Calculated properties

An O atom (neighbours Ga at 1.93 Å (which has 4 O), In at 2.20 Å (5 O), In at 2.37 Å (5 O), In at 2.42 Å (6 O); 3.18 Å from the defect) at an O vacancy (charge 0; the missing O was bonded to 2 In and 2 Ga; nearest metals Ga at 1.7 Å, In at 2.3 Å, Ga at 2.4 Å, In at 2.5 Å and Ga at 3.5 Å) in amorphous In-Ga oxide (In:Ga = 3:1) (1 eV broadening, energy scale calibrated to ZnO's measured peak) was studied in r2SCAN with half a core hole (remark: such values missed their lab check; a learned potential made the glass; the structure isn't a minimum in HSE06; it may ionize in a larger cell), where its photon energy at which the O K-edge absorption cross section first reaches 0.25 Mb equals 531.68 eV, its spectral centroid E_c of the oxygen K-edge absorption in the range 528 to 548 eV equals 537.97 eV, its X-ray absorption peak energy E_p (O K edge, 1st of 2 peaks) equals 533.2 eV and its position of the 2nd of 2 oxygen K-edge absorption peaks equals 538.8 eV. An O atom (neighbours Ga at 1.89 Å (which has 5 O), Ga at 1.94 Å (6 O), In at 2.10 Å (6 O)) in amorphous In-Ga-Zn oxide (In:Ga:Zn = 1:4:1) (defect-free, quenched sample 4, 1 eV broadening, energy scale calibrated to ZnO's measured peak) was studied in LAK with a full core hole on r2SCAN geometries (remark: such values missed their lab check; a learned potential made the glass), where its photon energy at which the O K-edge absorption cross section first reaches 0.25 Mb equals 532.16 eV, its spectral centroid E_c of the oxygen K-edge absorption in the range 528 to 548 eV equals 538.79 eV, its X-ray absorption peak energy E_p (O K edge, 1st of 3 peaks) equals 533.9 eV, its position of the 2nd of 3 oxygen K-edge absorption peaks equals 539.6 eV and its energy of the 3rd of 3 peaks in the O K-edge XAS spectrum equals 541.8 eV. Within LAK with a full core hole on r2SCAN geometries, an O atom (neighbours Ga at 1.85 Å (which has 4 O), Ga at 1.88 Å (4 O), Ga at 1.95 Å (4 O)) in In-Ga-O in the amorphous phase (In:Ga at. ratio 1:1) (quenched, defect-free, sample ID 7, 1 eV broadening applied, energy calibrant: measured ZnO peak) (remark: such values missed their lab check; a learned potential made the glass) is found to have a photon energy at which the O K-edge absorption cross section first reaches 0.25 Mb of 533.03 eV, a spectral centroid E_c of the oxygen K-edge absorption in the range 528 to 548 eV of 538.55 eV, a X-ray absorption peak energy E_p (O K edge, 1st of 3 peaks) of 534.7 eV, a position of the 2nd of 3 oxygen K-edge absorption peaks of 538.5 eV and an energy of the 3rd of 3 peaks in the O K-edge XAS spectrum of 545.3 eV. Within LAK with a full core hole on r2SCAN geometries, an O atom (neighbours Ga at 1.83 Å (which has 4 O), In at 2.09 Å (5 O), In at 2.19 Å (5 O)) in underdense amorphous InGaZnO4 of density 5.53 g/cm³ (quenched, defect-free, sample ID 5, 1 eV broadening applied, energy calibrant: measured ZnO peak) (remark: such values missed their lab check; a learned potential made the glass) is found to have a photon energy at which the O K-edge absorption cross section first reaches 0.25 Mb of 531.66 eV, a spectral centroid E_c of the oxygen K-edge absorption in the range 528 to 548 eV of 538.40 eV, a X-ray absorption peak energy E_p (O K edge, 1st of 3 peaks) of 533.4 eV, a position of the 2nd of 3 oxygen K-edge absorption peaks of 537.2 eV and an energy of the 3rd of 3 peaks in the O K-edge XAS spectrum of 545.2 eV. A hydroxyl's O at interstitial H (charge +1) in amorphous mixed oxide of indium, gallium and zinc in the atomic proportions 1:3:6 was studied in r2SCAN with a full core hole (remark: such values missed their lab check; a learned potential made the glass; some sites aren't minima in HSE06; some sites include a lasting rearrangement of the glass), where its mean O K-edge absorption onset over 31 sites (cross-section threshold 0.25 Mb, 1 eV broadening, calibrated to the measured ZnO peak) equals 533.64 eV, its minimum O K-edge absorption onset over 31 sites (cross-section threshold 0.25 Mb, 1 eV broadening, calibrated to the measured ZnO peak) equals 533.03 eV, its upper end of the range of oxygen K-edge onsets across 31 sites (defined at 0.25 Mb, 1 eV spectral broadening, energy axis calibrated with the measured ZnO peak) equals 534.21 eV, its spread (1 s.d.) of the X-ray absorption onset at the oxygen K edge among 31 sites equals 0.35 eV, its mean O K-edge absorption threshold energy over the 7 sites coordinated to 1 Ga and 1 Zn (defined at 0.25 Mb, 1 eV broadening, energy axis calibrated on the measured ZnO peak) equals 533.60 eV and its mean O K-edge absorption threshold energy over the 3 sites coordinated to 1 Ga and 2 Zn (defined at 0.25 Mb, 1 eV broadening, energy axis calibrated on the measured ZnO peak) equals 534.00 eV. An O atom (neighbours Ga at 1.81 Å (which has 4 O), Zn at 1.94 Å (4 O), Zn at 2.02 Å (4 O), Zn at 2.21 Å (4 O)) in Ga-Zn-O in the amorphous phase (Ga:Zn at. ratio 1:2) (quenched, defect-free, sample ID 4, 1 eV broadening applied, energy calibrant: measured ZnO peak) was studied in LAK with a full core hole on r2SCAN geometries (remark: such values missed their lab check; a learned potential made the glass), where its photon energy at which the O K-edge absorption cross section first reaches 0.25 Mb equals 532.15 eV, its spectral centroid E_c of the oxygen K-edge absorption in the range 528 to 548 eV equals 538.64 eV, its X-ray absorption peak energy E_p (O K edge, 1st of 3 peaks) equals 534.8 eV, its position of the 2nd of 3 oxygen K-edge absorption peaks equals 537.3 eV and its energy of the 3rd of 3 peaks in the O K-edge XAS spectrum equals 541.7 eV. Within r2SCAN with half a core hole, an O atom (neighbours Ga at 1.80 Å (which has 5 O), Zn at 2.03 Å (5 O), In at 2.11 Å (6 O)) in amorphous mixed oxide of indium, gallium and zinc in the atomic proportions 3:2:1 (quenched, defect-free, sample ID 2, 1 eV broadening applied, energy calibrant: measured ZnO peak) (remark: such values missed their lab check; a learned potential made the glass) is found to have a photon energy at which the O K-edge absorption cross section first reaches 0.25 Mb of 532.07 eV, a spectral centroid E_c of the oxygen K-edge absorption in the range 528 to 548 eV of 538.99 eV, a X-ray absorption peak energy E_p (O K edge, 1st of 3 peaks) of 534.3 eV, a position of the 2nd of 3 oxygen K-edge absorption peaks of 540.3 eV and an energy of the 3rd of 3 peaks in the O K-edge XAS spectrum of 543.3 eV. Within LAK with a full core hole on r2SCAN geometries, an O atom (neighbours Zn at 1.96 Å (which has 4 O), In at 2.18 Å (5 O), In at 2.19 Å (6 O), In at 2.20 Å (5 O); 2.42 Å from the defect) at an O vacancy (charge +2; the missing O was bonded to 2 In and 2 Zn; nearest metals Zn at 2.1 Å, In at 2.4 Å, Zn at 2.5 Å, In at 2.7 Å and In at 3.2 Å) in In-Zn-O in the amorphous phase (In:Zn at. ratio 2:1) (broadening of 1 eV, energy axis shifted so the ZnO peak matches experiment) (remark: such values missed their lab check; a learned potential made the glass) is found to have a photon energy at which the O K-edge absorption cross section first reaches 0.25 Mb of 531.47 eV, a spectral centroid E_c of the oxygen K-edge absorption in the range 528 to 548 eV of 538.47 eV, a X-ray absorption peak energy E_p (O K edge, 1st of 4 peaks) of 534.1 eV, a position of the 2nd of 4 oxygen K-edge absorption peaks of 535.9 eV, an energy of the 3rd of 4 peaks in the O K-edge XAS spectrum of 538.3 eV and an O K-edge NEXAFS peak position (4th of 4) of 543.6 eV. Within r2SCAN with a full core hole, an O atom (of a hydroxyl; neighbours Ga at 2.08 Å (which has 5 O), Ga at 2.10 Å (5 O), Ga at 2.14 Å (5 O); H at 0.970 Å; 0.97 Å from the defect) at interstitial H (charge +1; as a hydroxyl; nearest metals Ga at 2.5 Å, Ga at 2.5 Å, Zn at 2.5 Å, Zn at 2.5 Å and Ga at 2.6 Å) in Ga-Zn-O in the amorphous phase (Ga:Zn at. ratio 5:1) (broadening of 1 eV, energy axis shifted so the ZnO peak matches experiment) (remark: such values missed their lab check; a learned potential made the glass; includes a lasting rearrangement of the glass) is found to have a photon energy at which the O K-edge absorption cross section first reaches 0.25 Mb of 534.20 eV, a spectral centroid E_c of the oxygen K-edge absorption in the range 528 to 548 eV of 539.68 eV, a X-ray absorption peak energy E_p (O K edge, 1st of 4 peaks) of 535.9 eV, a position of the 2nd of 4 oxygen K-edge absorption peaks of 540.9 eV, an energy of the 3rd of 4 peaks in the O K-edge XAS spectrum of 544.3 eV and an O K-edge NEXAFS peak position (4th of 4) of 546.1 eV. An O atom (neighbours Zn at 2.12 Å (which has 5 O), In at 2.12 Å (6 O), In at 2.13 Å (6 O), Zn at 2.14 Å (6 O)) in amorphous mixed oxide of indium, gallium and zinc in the atomic proportions 3:1:1 (quenched, defect-free, sample ID 8, 1 eV broadening applied, energy calibrant: measured ZnO peak) was studied in r2SCAN with half a core hole (remark: such values missed their lab check; a learned potential made the glass), where its photon energy at which the O K-edge absorption cross section first reaches 0.25 Mb equals 531.13 eV, its spectral centroid E_c of the oxygen K-edge absorption in the range 528 to 548 eV equals 538.63 eV, its X-ray absorption peak energy E_p (O K edge, 1st of 2 peaks) equals 533.1 eV and its position of the 2nd of 2 oxygen K-edge absorption peaks equals 539.5 eV. An O atom (neighbours Ga at 1.92 Å (which has 4 O), In at 2.11 Å (5 O), In at 2.14 Å (6 O), Ga at 2.23 Å (6 O)) in In-Ga-O in the amorphous phase (In:Ga at. ratio 1:2) (quenched, defect-free, sample ID 2, 1 eV broadening applied, energy calibrant: measured ZnO peak) was studied in r2SCAN with a full core hole (remark: such values missed their lab check; a learned potential made the glass), where its photon energy at which the O K-edge absorption cross section first reaches 0.25 Mb equals 532.31 eV, its spectral centroid E_c of the oxygen K-edge absorption in the range 528 to 548 eV equals 538.72 eV, its X-ray absorption peak energy E_p (O K edge, 1st of 3 peaks) equals 533.8 eV, its position of the 2nd of 3 oxygen K-edge absorption peaks equals 538.3 eV and its energy of the 3rd of 3 peaks in the O K-edge XAS spectrum equals 545.0 eV. Within LAK with a full core hole on r2SCAN geometries, an O atom (neighbours In at 2.05 Å (which has 5 O), In at 2.08 Å (5 O), Zn at 2.22 Å (5 O)) in amorphous mixed oxide of indium, gallium and zinc in the atomic proportions 1:3:2 (quenched, defect-free, sample ID 7, 1 eV broadening applied, energy calibrant: measured ZnO peak) (remark: such values missed their lab check; a learned potential made the glass) is found to have a photon energy at which the O K-edge absorption cross section first reaches 0.25 Mb of 530.24 eV, a spectral centroid E_c of the oxygen K-edge absorption in the range 528 to 548 eV of 537.91 eV, a X-ray absorption peak energy E_p (O K edge, 1st of 3 peaks) of 531.7 eV, a position of the 2nd of 3 oxygen K-edge absorption peaks of 536.9 eV and an energy of the 3rd of 3 peaks in the O K-edge XAS spectrum of 542.1 eV. Within r2SCAN with half a core hole, an O atom (neighbours Ga at 1.79 Å (which has 4 O), In at 2.06 Å (6 O)) in amorphous In-Ga-Zn oxide (In:Ga:Zn = 2:3:1) (defect-free, quenched sample 2, 1 eV broadening, energy scale calibrated to ZnO's measured peak) (remark: such values missed their lab check; a learned potential made the glass) is found to have a photon energy at which the O K-edge absorption cross section first reaches 0.25 Mb of 531.17 eV, a spectral centroid E_c of the oxygen K-edge absorption in the range 528 to 548 eV of 538.36 eV, a X-ray absorption peak energy E_p (O K edge, 1st of 2 peaks) of 534.1 eV and a position of the 2nd of 2 oxygen K-edge absorption peaks of 539.4 eV. Within LAK with a full core hole on r2SCAN geometries, the mean spectrum of 8 random O atoms in amorphous In-Ga-Zn oxide (In:Ga:Zn = 2:1:3) (defect-free, quenched sample 7, 1 eV broadening, energy scale calibrated to ZnO's measured peak) (remark: such values missed their lab check; a learned potential made the glass) is found to have a photon energy at which the O K-edge absorption cross section first reaches 0.25 Mb of 531.92 eV, a spectral centroid E_c of the oxygen K-edge absorption in the range 528 to 548 eV of 538.41 eV and an energy of the absorption maximum in the single-peaked O K-edge spectrum of 534.8 eV. Within r2SCAN with a full core hole, an O atom (neighbours Zn at 1.98 Å (which has 5 O), Zn at 2.03 Å (4 O), In at 2.18 Å (6 O), In at 2.25 Å (6 O)) in amorphous mixed oxide of indium, gallium and zinc in the atomic proportions 5:1:6 (quenched, defect-free, sample ID 7, 1 eV broadening applied, energy calibrant: measured ZnO peak) (remark: such values missed their lab check; a learned potential made the glass) is found to have a photon energy at which the O K-edge absorption cross section first reaches 0.25 Mb of 531.76 eV, a spectral centroid E_c of the oxygen K-edge absorption in the range 528 to 548 eV of 538.57 eV, a X-ray absorption peak energy E_p (O K edge, 1st of 3 peaks) of 534.3 eV, a position of the 2nd of 3 oxygen K-edge absorption peaks of 538.4 eV and an energy of the 3rd of 3 peaks in the O K-edge XAS spectrum of 543.7 eV. An O atom (neighbours Zn at 1.94 Å (which has 4 O), Zn at 2.00 Å (4 O), Zn at 2.09 Å (5 O), In at 2.17 Å (5 O)) in In-Zn-O in the amorphous phase (In:Zn at. ratio 1:5) (quenched, defect-free, sample ID 2, 1 eV broadening applied, energy calibrant: measured ZnO peak) was studied in r2SCAN with half a core hole (remark: such values missed their lab check; a learned potential made the glass), where its photon energy at which the O K-edge absorption cross section first reaches 0.25 Mb equals 531.29 eV, its spectral centroid E_c of the oxygen K-edge absorption in the range 528 to 548 eV equals 538.87 eV, its X-ray absorption peak energy E_p (O K edge, 1st of 3 peaks) equals 533.9 eV, its position of the 2nd of 3 oxygen K-edge absorption peaks equals 537.0 eV and its energy of the 3rd of 3 peaks in the O K-edge XAS spectrum equals 541.0 eV. Within r2SCAN with half a core hole, an O atom (neighbours Ga at 1.85 Å (which has 4 O), Ga at 1.90 Å (5 O), In at 2.10 Å (6 O); 2.37 Å from the defect) at an O vacancy (charge +2; the missing O was bonded to 1 In and 2 Ga; nearest metals In at 2.3 Å, Ga at 2.5 Å, Ga at 2.9 Å, Ga at 3.1 Å and Ga at 3.3 Å) in In-Ga-O in the amorphous phase (In:Ga at. ratio 1:5) (broadening of 1 eV, energy axis shifted so the ZnO peak matches experiment) (remark: such values missed their lab check; a learned potential made the glass; includes a lasting rearrangement of the glass) is found to have a photon energy at which the O K-edge absorption cross section first reaches 0.25 Mb of 532.03 eV, a spectral centroid E_c of the oxygen K-edge absorption in the range 528 to 548 eV of 539.43 eV, a X-ray absorption peak energy E_p (O K edge, 1st of 5 peaks) of 533.6 eV, a position of the 2nd of 5 oxygen K-edge absorption peaks of 534.9 eV, an energy of the 3rd of 5 peaks in the O K-edge XAS spectrum of 537.4 eV and an O K-edge NEXAFS peak position (4th of 5) of 541.1 eV. An O atom (neighbours Zn at 1.96 Å (which has 5 O), Zn at 1.98 Å (5 O), Ga at 2.00 Å (4 O), Zn at 2.02 Å (4 O)) in Ga-Zn-O in the amorphous phase (Ga:Zn at. ratio 2:1) (quenched, defect-free, sample ID 2, 1 eV broadening applied, energy calibrant: measured ZnO peak) was studied in LAK with a full core hole on r2SCAN geometries (remark: such values missed their lab check; a learned potential made the glass), where its photon energy at which the O K-edge absorption cross section first reaches 0.25 Mb equals 532.03 eV, its spectral centroid E_c of the oxygen K-edge absorption in the range 528 to 548 eV equals 538.81 eV, its X-ray absorption peak energy E_p (O K edge, 1st of 3 peaks) equals 535.8 eV, its position of the 2nd of 3 oxygen K-edge absorption peaks equals 539.2 eV and its energy of the 3rd of 3 peaks in the O K-edge XAS spectrum equals 546.3 eV. Within LAK with a full core hole on r2SCAN geometries, an O atom (neighbours Ga at 1.82 Å (which has 4 O), Ga at 1.97 Å (6 O), Ga at 1.98 Å (5 O)) in amorphous Ga2O3 (defect-free, quenched sample 5, 1 eV broadening, energy scale calibrated to ZnO's measured peak) (remark: such values missed their lab check; a learned potential made the glass) is found to have a photon energy at which the O K-edge absorption cross section first reaches 0.25 Mb of 532.55 eV, a spectral centroid E_c of the oxygen K-edge absorption in the range 528 to 548 eV of 538.92 eV, a X-ray absorption peak energy E_p (O K edge, 1st of 4 peaks) of 534.9 eV, a position of the 2nd of 4 oxygen K-edge absorption peaks of 539.6 eV, an energy of the 3rd of 4 peaks in the O K-edge XAS spectrum of 542.0 eV and an O K-edge NEXAFS peak position (4th of 4) of 546.8 eV. An O atom (neighbours Zn at 2.02 Å (which has 4 O), Zn at 2.06 Å (4 O), Zn at 2.09 Å (4 O), In at 2.12 Å (5 O); 2.34 Å from the defect) at an O vacancy (charge +2; the missing O was bonded to 3 In and 2 Zn; nearest metals Zn at 2.2 Å, In at 2.4 Å, In at 2.4 Å, Zn at 2.4 Å and In at 2.6 Å) in In-Zn-O in the amorphous phase (In:Zn at. ratio 1:2) (broadening of 1 eV, energy axis shifted so the ZnO peak matches experiment) was studied in LAK with a full core hole on r2SCAN geometries (remark: such values missed their lab check; a learned potential made the glass), where its photon energy at which the O K-edge absorption cross section first reaches 0.25 Mb equals 531.63 eV, its spectral centroid E_c of the oxygen K-edge absorption in the range 528 to 548 eV equals 538.48 eV, its X-ray absorption peak energy E_p (O K edge, 1st of 2 peaks) equals 533.7 eV and its position of the 2nd of 2 oxygen K-edge absorption peaks equals 544.7 eV. An O atom (neighbours In at 2.13 Å (which has 5 O), In at 2.14 Å (6 O), In at 2.26 Å (5 O)) in amorphous In2O3 (defect-free, quenched sample 5, 1 eV broadening, energy scale calibrated to ZnO's measured peak) was studied in r2SCAN with half a core hole (remark: such values missed their lab check; a learned potential made the glass), where its photon energy at which the O K-edge absorption cross section first reaches 0.25 Mb equals 530.69 eV, its spectral centroid E_c of the oxygen K-edge absorption in the range 528 to 548 eV equals 538.25 eV, its X-ray absorption peak energy E_p (O K edge, 1st of 4 peaks) equals 533.1 eV, its position of the 2nd of 4 oxygen K-edge absorption peaks equals 538.3 eV, its energy of the 3rd of 4 peaks in the O K-edge XAS spectrum equals 540.2 eV and its O K-edge NEXAFS peak position (4th of 4) equals 545.3 eV. Within LAK with a full core hole on r2SCAN geometries, the mean spectrum of 8 random O atoms in amorphous mixed oxide of indium, gallium and zinc in the atomic proportions 1:2:1 (quenched, defect-free, sample ID 8, 1 eV broadening applied, energy calibrant: measured ZnO peak) (remark: such values missed their lab check; a learned potential made the glass) is found to have a photon energy at which the O K-edge absorption cross section first reaches 0.25 Mb of 532.17 eV, a spectral centroid E_c of the oxygen K-edge absorption in the range 528 to 548 eV of 538.60 eV and an energy of the absorption maximum in the single-peaked O K-edge spectrum of 534.4 eV.